Calculated properties

According to r²SCAN with spin-orbit coupling, by independent particles and with the shift to HSE06's gap, orthorhombic HgCuTeI [Pmma] (gap: HSE06, wavelength: 589, thickness: 30) (remark: rough) has a linear absorption coefficient at a wavelength of 589 nm including spin-orbit effects of 3.99 per μm.